Calculated properties

formula	system	method	remark	result
isolated system of one neutral neon atom and one neutral nickel atom	spin-polarized (unrestricted), lowest state found	scalar-relativistic ωB97M-V	unlike r2SCAN's	net number of unpaired spins (1.6 Å apart) 0.00
an isolated pair of neutral He and Pd atoms	lowest electronic state found, spin-unrestricted	scalar-relativistic r²SCAN	-	net number of unpaired spins (0.3 Å apart) 0.00; net number of unpaired spins (0.35 Å apart) 0.00; net number of unpaired spins (0.4 Å apart) 0.00; net number of unpaired spins (0.45 Å apart) 0.00; net number of unpaired spins (0.5 Å apart) 0.00; net number of unpaired spins (0.6 Å apart) 0.00
isolated system of one neutral argon atom and one neutral arsenic atom	spin-polarized (unrestricted), lowest state found	scalar-relativistic PBE0	unlike r2SCAN's	net number of unpaired spins (0.3 Å apart) 1
an isolated pair of neutral N and S atoms	lowest electronic state found, spin-unrestricted	scalar-relativistic r²SCAN	-	net number of unpaired spins (0.35 Å apart) 1; net number of unpaired spins (0.4 Å apart) 1; net number of unpaired spins (0.45 Å apart) 1; net number of unpaired spins (0.5 Å apart) 1; net number of unpaired spins (0.6 Å apart) 1; net number of unpaired spins (0.7 Å apart) 3
an isolated pair of neutral Cu and W atoms	lowest electronic state found, spin-unrestricted	scalar-relativistic r²SCAN	-	net number of unpaired spins (1.4 Å apart) 5; net number of unpaired spins (1.5 Å apart) 5; net number of unpaired spins (1.6 Å apart) 5; net number of unpaired spins (1.8 Å apart) 5; net number of unpaired spins (2 Å apart) 5; net number of unpaired spins (2.2 Å apart) 5
isolated system of one neutral arsenic atom and one neutral zirconium atom	spin-polarized (unrestricted), lowest state found	scalar-relativistic r²SCAN	-	net number of unpaired spins (2.2 Å apart) 1
an isolated pair of neutral H and Ge atoms	lowest electronic state found, spin-unrestricted	scalar-relativistic r²SCAN	-	net number of unpaired spins (0.05 Å apart) 3; net number of unpaired spins (0.07 Å apart) 3; net number of unpaired spins (0.1 Å apart) 3; net number of unpaired spins (0.125 Å apart) 3; net number of unpaired spins (0.15 Å apart) 3; net number of unpaired spins (0.2 Å apart) 3
isolated system of one neutral sodium atom and one neutral barium atom	spin-polarized (unrestricted), lowest state found	scalar-relativistic r²SCAN	spin-contaminated, so the true ground state's may differ	net number of unpaired spins (1.6 Å apart) 1; net number of unpaired spins (1.8 Å apart) 1; net number of unpaired spins (2 Å apart) 1; net number of unpaired spins (2.2 Å apart) 1; net number of unpaired spins (2.4 Å apart) 1; net number of unpaired spins (2.6 Å apart) 1
an isolated pair of neutral Ge and Zr atoms	lowest electronic state found, spin-unrestricted	scalar-relativistic r²SCAN	spin-contaminated, so the true ground state's may differ	net number of unpaired spins (2.2 Å apart) 0.00
isolated system of one neutral neon atom and one neutral arsenic atom	spin-polarized (unrestricted), lowest state found	scalar-relativistic r²SCAN	-	net number of unpaired spins (0.45 Å apart) 1; net number of unpaired spins (0.5 Å apart) 1; net number of unpaired spins (0.6 Å apart) 1; net number of unpaired spins (0.7 Å apart) 1; net number of unpaired spins (0.8 Å apart) 1; net number of unpaired spins (0.9 Å apart) 1
isolated system of one neutral silicon atom and one neutral krypton atom	spin-polarized (unrestricted), lowest state found	scalar-relativistic Hartree-Fock	unlike r2SCAN's	net number of unpaired spins (0.7 Å apart) 2
isolated system of one neutral vanadium atom and one neutral rhodium atom	spin-polarized (unrestricted), lowest state found	scalar-relativistic ωB97M-V	unlike r2SCAN's	net number of unpaired spins (0.6 Å apart) 2
isolated system of one neutral titanium atom and one neutral technetium atom	spin-polarized (unrestricted), lowest state found	scalar-relativistic r²SCAN	spin-contaminated, so the true ground state's may differ	net number of unpaired spins (1.8 Å apart) 1
an isolated pair of neutral Sr and Xe atoms	lowest electronic state found, spin-unrestricted	scalar-relativistic MP2	unlike r2SCAN's	net number of unpaired spins (0.4 Å apart) 0.00; net number of unpaired spins (1.3 Å apart) 2; net number of unpaired spins (1.5 Å apart) 0.00
an isolated pair of neutral N and Nb atoms	lowest electronic state found, spin-unrestricted	scalar-relativistic r²SCAN	spin-contaminated, so the true ground state's may differ	net number of unpaired spins (0.8 Å apart) 0.00; net number of unpaired spins (0.9 Å apart) 0.00; net number of unpaired spins (1 Å apart) 0.00
an isolated pair of neutral C and Ti atoms	lowest electronic state found, spin-unrestricted	scalar-relativistic r²SCAN	-	net number of unpaired spins (1.2 Å apart) 0.00; net number of unpaired spins (1.3 Å apart) 0.00; net number of unpaired spins (1.4 Å apart) 0.00
isolated system of one neutral manganese atom and one neutral germanium atom	spin-polarized (unrestricted), lowest state found	scalar-relativistic r²SCAN	-	net number of unpaired spins (0.25 Å apart) 1; net number of unpaired spins (0.3 Å apart) 1; net number of unpaired spins (0.35 Å apart) 1; net number of unpaired spins (0.4 Å apart) 1; net number of unpaired spins (0.45 Å apart) 1; net number of unpaired spins (0.5 Å apart) 1
isolated system of one neutral antimony atom and one neutral barium atom	spin-polarized (unrestricted), lowest state found	scalar-relativistic r²SCAN	spin-contaminated, so the true ground state's may differ	net number of unpaired spins (0.9 Å apart) 1
isolated system of one neutral sodium atom and one neutral hafnium atom	spin-polarized (unrestricted), lowest state found	scalar-relativistic r²SCAN	-	net number of unpaired spins (2 Å apart) 3; net number of unpaired spins (2.2 Å apart) 3; net number of unpaired spins (2.4 Å apart) 3; net number of unpaired spins (2.6 Å apart) 3; net number of unpaired spins (2.8 Å apart) 3
isolated system of one neutral lithium atom and one neutral zirconium atom	spin-polarized (unrestricted), lowest state found	scalar-relativistic Hartree-Fock	unlike r2SCAN's	net number of unpaired spins (1.3 Å apart) 3; net number of unpaired spins (1.4 Å apart) 3; net number of unpaired spins (1.5 Å apart) 3
isolated system of one neutral titanium atom and one neutral vanadium atom	spin-polarized (unrestricted), lowest state found	scalar-relativistic PBE0	unlike r2SCAN's	net number of unpaired spins (1.3 Å apart) 3; net number of unpaired spins (1.4 Å apart) 3
an isolated pair of neutral Sn and Cs atoms	lowest electronic state found, spin-unrestricted	scalar-relativistic PBE0	unlike r2SCAN's	net number of unpaired spins (0.7 Å apart) 3
isolated system of one neutral krypton atom and one neutral hafnium atom	spin-polarized (unrestricted), lowest state found	scalar-relativistic ωB97M-V	unlike r2SCAN's	net number of unpaired spins (1.1 Å apart) 0.00; net number of unpaired spins (1.2 Å apart) 2; net number of unpaired spins (1.3 Å apart) 2; net number of unpaired spins (1.4 Å apart) 2; net number of unpaired spins (1.5 Å apart) 2; net number of unpaired spins (1.6 Å apart) 2
an isolated pair of neutral I and Au atoms	lowest electronic state found, spin-unrestricted	scalar-relativistic LDA	unlike r2SCAN's	net number of unpaired spins (0.6 Å apart) 2; net number of unpaired spins (0.7 Å apart) 2; net number of unpaired spins (0.9 Å apart) 2